Calculated properties

Within r2SCAN+rVV10, antipolar orthorhombic (Pbca) ZrO2 with Gd on 12.5% of the cation sites and F on 6.25% of the anion sites (stress-free, one quasi-random Zr28Gd4O60F4 cell) is found to have an effective coordination number of Gd of 6.9, a mean bond length of Gd of 2.302 Å, an effective coordination number of Zr of 6.7, a mean bond length of Zr of 2.149 Å, an effective coordination number of O of 3.4 and a mean bond length of O of 2.156 Å.